Computed values

With r2SCAN+rVV10 shifted to the HSE06 gap, we obtain for C₁₄H₁₆N₂O₆S₂ [P2₁/c] a static refractive index n(0) of 1.74, an ion-clamped dielectric constant of 3.04, an index of refraction n for 589 nm light of 1.79, a birefringence in the long-wavelength limit of 0.138, an optical anisotropy Δn (589 nm) of 0.160 and a ν_d of 22.

With r2SCAN+SOC, we obtain for C₁₂H₁₁N₃O [P2₁] a hole-band spin splitting of 0.00 meV and a conduction-band spin splitting Δ_c of 0.00 meV.

With r2SCAN, we obtain for Ba₂RhAg₂ [C2/m] a DOS at E_F of 0.48 per eV per atom.

Calculations on PdF₅ [C2/c] with r2SCAN+rVV10 shifted to the HSE06 gap yield a refractive index at 589 nm at 10° to the c axis of 1.29, a refractive index along the b axis at 589 nm of 1.92 and a refractive index at 589 nm for light polarized at 12° to a of 3.01.

Calculations on Sr2Ga3Ge [Fmmm] with r2SCAN (remark: metallic, and in good metals electrons carry most of the heat) yield a B/G of 1.16, a longitudinal sound velocity of 4.68 km/s, a transverse acoustic velocity of 2.96 km/s, a mean acoustic wave velocity of 3.26 km/s, a Debye temp. of 331 K and a κ_L,min of 0.69 W/(m K).

With r2SCAN, we obtain for Ba2IrZn2 [C2/m] a ρλ figure of merit along the worst transport axis of 39.0 ×10⁻¹⁶ Ω m².

Calculations on ZnGaAlS4 [I-4] with r2SCAN yield a 3p orbital population per S atom (occupied states) of 4.8 and an occupied S 3p band centre relative to the VBM of -2.18 eV.

With r2SCAN, we obtain for CaLaNi₂ [Amm2] an absolute value of eQV_zz/h at the lanthanum nucleus of 20.6 MHz and a max. NQR freq. (La) of 4.33 MHz.